Calculations on Pb3CdF8 (Pm-3m) (element: F, temperature: 800, vacancies: 0) with PET-MAD, by classical dynamics yield a log10 of F's tracer diffusion coefficient (or its upper limit) at 800 K in the perfect crystal, in dynamics under a universal potential of -4.92 cm²/s, a log10 of F's ionic conductivity (or its upper limit) at 800 K in the perfect crystal, in dynamics under a universal potential of 0.28 S/cm and an activation energy of F's diffusion in the perfect crystal, in dynamics under a universal potential of 0.28 eV.
Calculations on NaInF4 (I41/amd) (element: F, temperature: 800, vacancies: 0) with PET-MAD, by classical dynamics (remark: an upper limit, from simulated cells that differ widely) yield a log10 of F's tracer diffusion coefficient (or its upper limit) at 800 K in the perfect crystal, in dynamics under a universal potential of -5.81 cm²/s and a log10 of F's ionic conductivity (or its upper limit) at 800 K in the perfect crystal, in dynamics under a universal potential of -0.76 S/cm.
Calculations on monoclinic SrPbGaF7 (No. 12) (element: F, temperature: 800, vacancies: 0) with PET-MAD, by classical dynamics (remark: an upper limit) yield a log10 of F's tracer diffusion coefficient (or its upper limit) at 800 K in the perfect crystal, in dynamics under a universal potential of -8.30 cm²/s and a log10 of F's ionic conductivity (or its upper limit) at 800 K in the perfect crystal, in dynamics under a universal potential of -3.28 S/cm.
Calculations on monoclinic Ba3Ni2F14 (No. 12) (element: F, temperature: 800, vacancies: 0) with PET-MAD, by classical dynamics (remark: an upper limit) yield a log10 of F's tracer diffusion coefficient (or its upper limit) at 800 K in the perfect crystal, in dynamics under a universal potential of -8.04 cm²/s and a log10 of F's ionic conductivity (or its upper limit) at 800 K in the perfect crystal, in dynamics under a universal potential of -2.99 S/cm.
Calculations on rhombohedral cesium lead trifluoride (element: F, temperature: 800, vacancies: 0) with PET-MAD, by classical dynamics yield a log10 of F's tracer diffusion coefficient (or its upper limit) at 800 K in the perfect crystal, in dynamics under a universal potential of -7.45 cm²/s, a log10 of F's ionic conductivity (or its upper limit) at 800 K in the perfect crystal, in dynamics under a universal potential of -2.58 S/cm and an activation energy of F's diffusion in the perfect crystal, in dynamics under a universal potential of 1.08 eV.
With PET-MAD, by classical dynamics, we obtain for triclinic Pb2GaF7 (No. 2) (element: F, temperature: 800, vacancies: 0) (remark: an upper limit) a log10 of F's tracer diffusion coefficient (or its upper limit) at 800 K in the perfect crystal, in dynamics under a universal potential of -6.47 cm²/s and a log10 of F's ionic conductivity (or its upper limit) at 800 K in the perfect crystal, in dynamics under a universal potential of -1.36 S/cm.
Calculations on BaSrHgF6 (P3m1) (element: F, temperature: 800, vacancies: 0) with PET-MAD, by classical dynamics yield a log10 of F's tracer diffusion coefficient (or its upper limit) at 800 K in the perfect crystal, in dynamics under a universal potential of -5.29 cm²/s, a log10 of F's ionic conductivity (or its upper limit) at 800 K in the perfect crystal, in dynamics under a universal potential of -0.16 S/cm and an activation energy of F's diffusion in the perfect crystal, in dynamics under a universal potential of 0.40 eV.
Calculations on NaLuF4 (P4/mmm) (element: F, temperature: 800, vacancies: 0) with PET-MAD, by classical dynamics (remark: an upper limit) yield a log10 of F's tracer diffusion coefficient (or its upper limit) at 800 K in the perfect crystal, in dynamics under a universal potential of -7.68 cm²/s and a log10 of F's ionic conductivity (or its upper limit) at 800 K in the perfect crystal, in dynamics under a universal potential of -2.35 S/cm.